DFT results

Compound  System  Theory  Remark  Result
low-density amorphous InGaZnO$_{4}$ (5.53 g/cm³)  24 Ga atoms, defect-free, quenched sample 8  DFT (r2SCAN)  not checked against measurements; a learned potential made the glass  mean initial-state ΔE$_{B}$(Ga 1s) for the 20 sites with Ga–O coordination number 4 (zero at the mean of all Ga sites) -0.02 eV; mean initial-state ΔE$_{B}$(Ga 1s) for the 4 sites with Ga–O coordination number 5 (zero at the mean of all Ga sites) 0.11 eV
a-In–Ga–Zn–O with cation ratio In:Ga:Zn = 4:1:1  12 Ga atoms, defect-free, quenched sample 3  DFT (r2SCAN)  not checked against measurements; a learned potential made the glass  mean initial-state ΔE$_{B}$(Ga 1s) for the 7 sites with Ga–O coordination number 4 (zero at the mean of all Ga sites) 0.01 eV; mean initial-state ΔE$_{B}$(Ga 1s) for the 4 sites with Ga–O coordination number 5 (zero at the mean of all Ga sites) 0.01 eV